HSE gives triclinic Sn4Ge4SeSTe6 in P-1 a mass density of 6.106 g/cm³, a ⟨dNN⟩ of 2.879 Å, a lattice parameter a of 7.422 Å, a cell parameter along the b axis of 8.526 Å, a unit cell dimension c of 8.601 Å and an average distance from Se to its 6 nearest neighbors of 2.988 Å.